Computed values

Within PBEsol, a Zn(Cu) center in hexagonal Co4NiCu (P-6) (substitution level 1/6) is found to have a lattice constant a of 4.262 Å, a lattice constant c of 4.027 Å, a mean distance from the doped site to its 12 nearest neighbours of 2.475 Å and a change in volume per atom of 0.292 %.
Within HSE06, a F(O) center (site 4 of 4) in orthorhombic CsBiNb2O7 (Pmc2_1) (substitution level 1/28) (remark: doubtful: the run may have ended in a false, metastable or unconverged electronic or spin state) is found to have a calculated widest gap near the Fermi level of 3.688 eV, a calculated gap between filled and empty levels of 0.000 eV, a net spin moment of the cell of 0.000 μB and a largest spin moment on one atom of 0.000 μB.
A neutral v(Se) center (site 4 of 8) in monoclinic Ta3WSe8 (Cm) (supercell size: 36 atoms) was studied in mBEEF, where its density of states within about 0.4 eV of the Fermi level equals 0.332 states/eV per atom.
1T-niobium disulphide (P-3m1) was studied in GFN1-xTB (tight binding) (remark: doubtful: it relaxed to a cell whose proportions differ from the given one's by over 8%), where its volume equals 15 Å³ per atom.
tetragonal La2Sc2Sb2P (I4/mmm) was studied in HSE06, where its density of states within about 0.2 eV of the Fermi level equals 0.645 states/eV per atom.
Within PET-OMat-S (machine-learned potential), a (100) slab of orthorhombic Sc2NiIn2Sn4 (Cmmm) (8.5 Å thick film) is found to have a surface energy of 0.8 J/m².
A (110) slab of orthorhombic La3FeC3 (Cmcm) (13.4 Å thick film) was studied in PBEsol, where its work function equals 2.6 eV.
A P(Ge) center (site 1 of 3) in orthorhombic Ge3Si3C4 (Imm2) (substitution level 1/15) was studied in r²SCAN, where its substitution energy equals 0.9 eV.